Simulation summary

We ran HISS on V_O with 2 N substituted for 2 adjacent O near the amorphous SiO₂/amorphous InGaZnO₄ interface (model 2) (depth in a-InGaZnO₄ = 6.6 Å, relative to interface 1) (remark: one site in one model; a metastable level in HSE06; the glass itself may hold the carrier; involves a charge at which two N have bonded as N2 or its anion; includes a wider rearrangement of the stack; an unsure charge correction; the same calculation in HSE06 missed its lab check) and found that its +5/+4 trap level above the valence band edge of amorphous InGaZnO₄ is 2.80 eV and its +4/+3 trap level above the valence band edge of amorphous InGaZnO₄ is 3.02 eV.
We ran HISS on an O vacancy with added S near the interface of amorphous HfO2 on amorphous InGaZnO4 (5.7 Å into the amorphous HfO2 from interface 1) (remark: one site in one model; a metastable level in HSE06; the defect moves or rebonds away from this site; includes a wider rearrangement of the stack; the same calculation in HSE06 missed its lab check) and found that its +1/0 trap level above the valence band edge of amorphous InGaZnO₄ is 3.00 eV.
When missing O atom with N added, near the boundary of amorphous Al₂O₃ on amorphous InGaZnO₄ (depth in a-InGaZnO₄ = 0.2 Å, relative to interface 1) is calculated with r²SCAN (remark: one site in one model; the glass itself may hold the carrier; the defect moves or rebonds away from this site; includes a wider rearrangement of the stack; its depth differs with its charge; the same calculation in HSE06 missed its lab check), the +5/0 trap level above the valence band edge of amorphous InGaZnO₄ is 1.32 eV and the +4/-1 trap level above the valence band edge of amorphous InGaZnO₄ is 1.16 eV.